Simulation summary

formula	symmetry	case	functional	remark	result
Rb₂AgRhCl₆	-	slab model of the (101̄0) surface, ~12 Å thick, indexed on the ordered crystal's axes	HISS	-	calculated band gap 3.7 eV
fluorite-type cobalt disilicide	-	Co-site Ga, site fraction 1/8	r²SCAN+rVV10	-	density of states within about 0.4 eV of the Fermi level 0.213 states/eV per atom
Hf5NbRu6	Immm	(001) surface, 13.6 Å film	DFT-PBEsol	-	surface energy 2.3 J/m²
Zr4GeC2As	-	(11-20) film, about 8 Å thick, with Ti for the outermost Zr	DFT-PBEsol	-	density of states within about 0.2 eV of the Fermi level 0.451 states/eV per atom; spin polarisation near the Fermi level 1.95 %; largest spin moment on one atom 0.191 μB
La₂NTe (001)	P4/nmm, No. 129	9.3 Å thick layer	DFT-PBEsol	-	work function 1.8 eV
Hf4Nb2Al3C3	C2/c	neutral Hf vacancy (site 1 of 2), 24-atom cell, from the pure elements	OFR2	doubtful: it includes the strain energy of another functional's geometry	formation energy 5.0 eV
In₂Al₂N₃P	Pm, No. 6	neutral P vacancy, supercell size: 32 atoms	DFT-HSE06	-	density of states within about 0.4 eV of the Fermi level 0.091 states/eV per atom
Fr₂HgF₂Cl₂ (001)	I4/mmm, No. 139	8.0 Å thick layer	DFT-HSE06	-	calculated band gap 4.0 eV
Al₈P₅Bi₂As	Pm, No. 6	-	DFT-HSE06	-	mean distance from As to its 4 nearest neighbours 2.474 Å; mean distance from Bi to its 4 nearest neighbours 2.650 Å
TiCo₆P₄	P6̄m2, No. 187	P-site Cl (6-fold site), site fraction 1/12	DFT-HSE06	-	density of states within about 0.4 eV of the Fermi level 0.384 states/eV per atom
magnesium carbodiimide (112̄0)	R3̄m, No. 166	6.5 Å thick layer	BLYP	doubtful: it includes the strain energy of another functional's geometry	surface energy 0.5 J/m²
Y₃Ru₃Zn₈	C2/m, No. 12	neutral Y vacancy (12-fold site), 28-atom supercell, elemental reference states	SG4	doubtful: it includes the strain energy of another functional's geometry	formation energy 3.4 eV
Cs₂BaCd₂O₄ (010)	C2/m, No. 12	5.9 Å thick layer	SCAN+rVV10	-	ionization potential 3.7 eV
In₂AlAs₃	P3̄m1, No. 164	neutral As vacancy (next to 6 In), 24-atom supercell, elemental reference states	mBEEF	doubtful: it includes the strain energy of another functional's geometry	formation energy 0.1 eV
CrZn₄	-	slab model of the (110) surface, thickness ≈ 13 Å, indexed as {210} in the underlying cubic cell, Cu substituted for the outermost Zn	DFT-HSE06	-	work function 4.4 eV
fcc ruthenium metal (110)	-	12.0 Å thick layer	DFT-PBEsol	-	density of states within about 0.2 eV of the Fermi level 1.160 states/eV per atom
PtTe	R3̄m, No. 166	Pt-site W, site fraction 1/14	rVV10	-	density of states within about 0.4 eV of the Fermi level 0.507 states/eV per atom
Mn₂FeSi	I4/mmm, No. 139	Si-site Bi, site fraction 1/8	DFT (LDA)	doubtful: it includes the strain energy of another functional's geometry	substitution energy 4.3 eV
Rh₂NiAl (110)	Fm3̄m, No. 225	10.4 Å thick layer	DFT-r2SCAN	-	net magnetic moment 0.5 μB per atom
Zr3Co2Cu	P4/mmm	-	MACE-MPA-0 (machine-learned potential)	-	volume 17 Å³ per atom
CaAu₂AgAl₂	P3̄m1, No. 164	-	DFT-HSE06	-	density of states within about 0.2 eV of the Fermi level 0.303 states/eV per atom
Hf₄NiAl	I422, No. 97	Al-site Ga, site fraction 1/4	DFT-r2SCAN	-	substitution energy -0.5 eV
PdNiSn₂ (101̄0)	P3̄m1, No. 164	13.9 Å thick layer	DFT-PBEsol	-	surface energy 1.2 J/m²
TaMoSe₄	Pmma, No. 51	Se-site S (next to 2 Mo and 1 Ta), site fraction 1/16	rev-vdW-DF2	-	density of states within about 0.4 eV of the Fermi level 0.554 states/eV per atom